At the B3LYP-D4/C-PCM with 12 explicit outer waters level, aqueous-phase [Ca(C2H4NO2)(H2O)5]+ (pentagonal bipyramidal, singlet, ligand bound by 2 carboxyl O; ligand, in any protonation state: glycinate) shows an average Ca–O(carboxyl) bond length of 2.498 Å, an average Ca–O_w bond distance of 2.424 Å, a count of donated hydrogen bonds to outer-sphere water of 10 and a number of HOH···solute hydrogen bonds from the outer waters of 7.